Calculated properties

solid Ti(C12H24N3)2Cl2 (C12H24N3 has SMILES CC(C)N=C([N-]C(C)C)N1CCCCC1) (P$\bar{1}$ molecular crystal with 2 formula units in the primitive unit cell) was studied in rev-vdW-DF2, where its d$_{avg}$(Ti–Cl) equals 2.337 Å, its d$_{avg}$(Ti–N) equals 2.092 Å, its shortest non-bonded Cl...H distance between molecules equals 2.73 Å, its shortest intermolecular H···H distance equals 2.14 Å and its shortest non-bonded C...H distance between molecules equals 2.72 Å.

solid Ti(C5H4Me)2Cl2 (molecular crystal, space group Pnma, 4 formula units per primitive cell, hypothetical packing copied from the Hf analogue) was studied in rev-vdW-DF2, where its d$_{avg}$(Ti–Cl) equals 2.370 Å, its d$_{avg}$(Ti–C) equals 2.396 Å, its shortest non-bonded C...H distance between molecules equals 2.67 Å, its shortest non-bonded Cl...H distance between molecules equals 2.77 Å, its shortest non-bonded Cl...C distance between molecules equals 3.54 Å and its shortest non-bonded Ti...Cl distance between molecules equals 4.20 Å.

solid Ti(C5H5)(NMe2)2Cl (P21/c molecular crystal with 4 formula units in the primitive unit cell) was studied in rev-vdW-DF2, where its d$_{avg}$(Ti–Cl) equals 2.348 Å, its d$_{avg}$(Ti–N) equals 1.909 Å, its d$_{avg}$(Ti–C) equals 2.383 Å, its shortest non-bonded Cl...H distance between molecules equals 2.60 Å, its shortest intermolecular H···H distance equals 2.13 Å and its shortest non-bonded C...H distance between molecules equals 2.71 Å.